Calculated properties

| Compound | Symmetry | Case | Theory | Strain energy E$_s$ [meV atom⁻¹] | Shear stress [GPa] |
|---|---|---|---|---|---|
| Al$_2$PAs | P$\bar{4}$m2 | +4.5% shear strain between [100] and [001] | GFN1-xTB (tight binding) | 5.891 | 1.952 |